Calculated properties

Compound  Symmetry  Functional  Result
Zr5AgSn3 intermetallic  P63/mcm, #193  r²SCAN  ωp 2.53 eV; Fermi velocity vF (rms) 2.75 ×10⁵ m/s; ρ·λ 23.5 ×10⁻¹⁶ Ω m²; smallest principal plasma frequency 1.52 eV; maximum plasma frequency 3.82 eV; product of resistivity and electron mean free path along the most favourable axis 11.2 ×10⁻¹⁶ Ω m²
NiPt intermetallic  P1, #1  r²SCAN  ωp 4.31 eV; Fermi velocity vF (rms) 3.38 ×10⁵ m/s; ρ·λ 11.6 ×10⁻¹⁶ Ω m²; smallest principal plasma frequency 4.02 eV; maximum plasma frequency 4.49 eV; product of resistivity and electron mean free path along the most favourable axis 10.9 ×10⁻¹⁶ Ω m²
magnesium palladium arsenide MgPdAs  F-43m, #216  r²SCAN  ωp 6.01 eV; Fermi velocity vF (rms) 7.47 ×10⁵ m/s; ρ·λ 10.7 ×10⁻¹⁶ Ω m²
Ca2MnRh3As4  P-4m2  r²SCAN  ωp 2.85 eV; Fermi velocity vF (rms) 3.03 ×10⁵ m/s; ρ·λ 21.4 ×10⁻¹⁶ Ω m²; smallest principal plasma frequency 1.71 eV; maximum plasma frequency 3.27 eV; product of resistivity and electron mean free path along the most favourable axis 17.0 ×10⁻¹⁶ Ω m²
titanium tungsten gallium carbide Ti4W2Ga3C3  C2/c, #15  r²SCAN  ωp 2.94 eV; Fermi velocity vF (rms) 3.75 ×10⁵ m/s; ρ·λ 23.5 ×10⁻¹⁶ Ω m²; smallest principal plasma frequency 1.98 eV; maximum plasma frequency 3.43 eV; product of resistivity and electron mean free path along the most favourable axis 17.9 ×10⁻¹⁶ Ω m²
CsRb2ThI8  P2/m  r2SCAN+rVV10  ωp 1.95 eV; Fermi velocity vF (rms) 12.1 ×10⁵ m/s; ρ·λ 156 ×10⁻¹⁶ Ω m²; smallest principal plasma frequency 0.01 eV; maximum plasma frequency 3.38 eV; product of resistivity and electron mean free path along the most favourable axis 52.1 ×10⁻¹⁶ Ω m²
Ca3Cu8Sn4  P63mc  r²SCAN  ωp 2.46 eV; Fermi velocity vF (rms) 3.41 ×10⁵ m/s; ρ·λ 30.2 ×10⁻¹⁶ Ω m²; smallest principal plasma frequency 2.30 eV; maximum plasma frequency 2.54 eV; product of resistivity and electron mean free path along the most favourable axis 29.2 ×10⁻¹⁶ Ω m²
barium gallium nitride BaGaN  Cm, #8  r²SCAN  ωp 2.06 eV; Fermi velocity vF (rms) 3.36 ×10⁵ m/s; ρ·λ 46.6 ×10⁻¹⁶ Ω m²; smallest principal plasma frequency 0.85 eV; maximum plasma frequency 2.51 eV; product of resistivity and electron mean free path along the most favourable axis 31.3 ×10⁻¹⁶ Ω m²
Sc3Ru4Sn intermetallic  R-3m, #166  r²SCAN  ωp 4.00 eV; Fermi velocity vF (rms) 3.94 ×10⁵ m/s; ρ·λ 13.2 ×10⁻¹⁶ Ω m²; smallest principal plasma frequency 3.98 eV; maximum plasma frequency 4.06 eV; product of resistivity and electron mean free path along the most favourable axis 12.7 ×10⁻¹⁶ Ω m²
Mn3FeCo4  P4/mmm  r²SCAN  ωp 4.02 eV; Fermi velocity vF (rms) 3.40 ×10⁵ m/s; ρ·λ 12.4 ×10⁻¹⁶ Ω m²; smallest principal plasma frequency 4.01 eV; maximum plasma frequency 4.05 eV; product of resistivity and electron mean free path along the most favourable axis 11.8 ×10⁻¹⁶ Ω m²
CdSnBi2 intermetallic  I-42d, #122  r2SCAN+rVV10  ωp 0.57 eV; Fermi velocity vF (rms) 3.47 ×10⁵ m/s; ρ·λ 575 ×10⁻¹⁶ Ω m²
Ni4RhCu7 intermetallic  P-1, #2  r²SCAN  ωp 2.57 eV; Fermi velocity vF (rms) 2.11 ×10⁵ m/s; ρ·λ 19.1 ×10⁻¹⁶ Ω m²; smallest principal plasma frequency 2.10 eV; maximum plasma frequency 2.82 eV; product of resistivity and electron mean free path along the most favourable axis 16.3 ×10⁻¹⁶ Ω m²
Ir2Cu2Zn5 intermetallic  P-1, #2  r²SCAN  ωp 4.81 eV; Fermi velocity vF (rms) 6.57 ×10⁵ m/s; ρ·λ 14.7 ×10⁻¹⁶ Ω m²; smallest principal plasma frequency 3.55 eV; maximum plasma frequency 5.49 eV; product of resistivity and electron mean free path along the most favourable axis 11.9 ×10⁻¹⁶ Ω m²
titanium tantalum antimonide Ti3Ta3Sb2  R32, #155  r²SCAN  ωp 3.48 eV; Fermi velocity vF (rms) 2.79 ×10⁵ m/s; ρ·λ 12.1 ×10⁻¹⁶ Ω m²; smallest principal plasma frequency 3.45 eV; maximum plasma frequency 3.55 eV; product of resistivity and electron mean free path along the most favourable axis 11.6 ×10⁻¹⁶ Ω m²
Y2AgAl  Pmma  r²SCAN  ωp 3.13 eV; Fermi velocity vF (rms) 4.08 ×10⁵ m/s; ρ·λ 21.8 ×10⁻¹⁶ Ω m²; smallest principal plasma frequency 2.98 eV; maximum plasma frequency 3.36 eV; product of resistivity and electron mean free path along the most favourable axis 20.7 ×10⁻¹⁶ Ω m²
MgRuB  Fddd  r²SCAN  ωp 3.06 eV; Fermi velocity vF (rms) 4.61 ×10⁵ m/s; ρ·λ 25.6 ×10⁻¹⁶ Ω m²; smallest principal plasma frequency 2.90 eV; maximum plasma frequency 3.27 eV; product of resistivity and electron mean free path along the most favourable axis 22.6 ×10⁻¹⁶ Ω m²
TiMnIr6 intermetallic  P4/mmm, #123  r²SCAN  ωp 4.43 eV; Fermi velocity vF (rms) 3.70 ×10⁵ m/s; ρ·λ 10.4 ×10⁻¹⁶ Ω m²; smallest principal plasma frequency 4.23 eV; maximum plasma frequency 4.80 eV; product of resistivity and electron mean free path along the most favourable axis 8.78 ×10⁻¹⁶ Ω m²
Ni6RhGa  C2/m  r²SCAN  ωp 4.74 eV; Fermi velocity vF (rms) 3.07 ×10⁵ m/s; ρ·λ 9.59 ×10⁻¹⁶ Ω m²; smallest principal plasma frequency 4.32 eV; maximum plasma frequency 4.98 eV; product of resistivity and electron mean free path along the most favourable axis 8.49 ×10⁻¹⁶ Ω m²
Ca3Pd2Pt intermetallic  Cmmm, #65  r²SCAN  ωp 3.61 eV; Fermi velocity vF (rms) 6.05 ×10⁵ m/s; ρ·λ 24.8 ×10⁻¹⁶ Ω m²; smallest principal plasma frequency 3.58 eV; maximum plasma frequency 3.65 eV; product of resistivity and electron mean free path along the most favourable axis 22.6 ×10⁻¹⁶ Ω m²
Ba2RhIr3Sn4 intermetallic  P-4m2, #115  r²SCAN  ωp 3.28 eV; Fermi velocity vF (rms) 3.86 ×10⁵ m/s; ρ·λ 19.1 ×10⁻¹⁶ Ω m²; smallest principal plasma frequency 1.66 eV; maximum plasma frequency 3.84 eV; product of resistivity and electron mean free path along the most favourable axis 13.9 ×10⁻¹⁶ Ω m²
indium tin selenide InSnSe2  I4mm, #107  r2SCAN+rVV10  ωp 3.86 eV; Fermi velocity vF (rms) 7.27 ×10⁵ m/s; ρ·λ 24.8 ×10⁻¹⁶ Ω m²; smallest principal plasma frequency 2.97 eV; maximum plasma frequency 4.24 eV; product of resistivity and electron mean free path along the most favourable axis 20.8 ×10⁻¹⁶ Ω m²
pyrochlore Ca2Ir2O7  -  r²SCAN  ωp 2.23 eV; Fermi velocity vF (rms) 2.35 ×10⁵ m/s; ρ·λ 24.5 ×10⁻¹⁶ Ω m²; transport spin polarisation -31 %
platinum tin antimonide Pt7SnSb2  I4/mmm, #139  r²SCAN  ωp 3.46 eV; Fermi velocity vF (rms) 6.44 ×10⁵ m/s; ρ·λ 28.3 ×10⁻¹⁶ Ω m²; smallest principal plasma frequency 3.36 eV; maximum plasma frequency 3.66 eV; product of resistivity and electron mean free path along the most favourable axis 26.9 ×10⁻¹⁶ Ω m²
MgZr2Ir2 intermetallic  P4/mbm, #127  r²SCAN  ωp 4.04 eV; Fermi velocity vF (rms) 4.14 ×10⁵ m/s; ρ·λ 13.6 ×10⁻¹⁶ Ω m²; smallest principal plasma frequency 3.50 eV; maximum plasma frequency 4.28 eV; product of resistivity and electron mean free path along the most favourable axis 12.4 ×10⁻¹⁶ Ω m²